First-principles data

## isolated Rh adatom at an Ti-alloyed B-type step edge on Rh(111) (Ti in alternate edge sites)
transition-state theory on r²SCAN+rVV10 with PBEsol's prefactor results
remark: this method missed its lab check on barriers; the adatom is metastable, as it's lower once it enters or rearranges the surface; the slab's magnetism may be an artefact; the added element's arrangement is assumed
interlayer mass-transport rate per path, hopping mechanism, downward, at 25 °C: 1.1 s⁻¹
interlayer mass-transport rate per path, hopping mechanism, downward, at 100 °C: 340 s⁻¹
interlayer mass-transport rate per path, hopping mechanism, downward, at 250 °C: 220000 s⁻¹
interlayer mass-transport rate per path, hopping mechanism, downward, at 400 °C: 8e+06 s⁻¹

## adsorbed Ru monomer at a type-B step (triangular microfacet) on Ir(111)
transition-state theory on RPBE with r²SCAN+rVV10's prefactor results
remark: the same calculation in r2SCAN+rVV10 missed its lab check on barriers; functionals disagree on its spin
interlayer mass-transport rate per path, hopping mechanism, downward, at 25 °C: 4.3e+07 s⁻¹
interlayer mass-transport rate per path, hopping mechanism, downward, at 100 °C: 3.6e+08 s⁻¹
interlayer mass-transport rate per path, hopping mechanism, downward, at 250 °C: 4.1e+09 s⁻¹
interlayer mass-transport rate per path, hopping mechanism, downward, at 400 °C: 1.6e+10 s⁻¹